First-principles data

| Crystal | Case | Method | Remark | Shortest bond from adsorbate N to surface Al [Å] | Largest change in Si-N bond length on adsorption [Å] | Largest change in C-N bond length on adsorption [Å] | Largest change in Si-C bond length on adsorption [Å] |
|---|---|---|---|---|---|---|---|
| SiMe3(NMe2) adsorbed on amorphous Al2O3 with 7.2 F per nm² | coverage 0.90 per nm², intact | r2SCAN+rVV10 | one small patch, and a learned potential made the glass; the surface is metastable, as it has a lower form; a bond of the surface opens | 2.02 | 0.117 | 0.056 | -0.024 |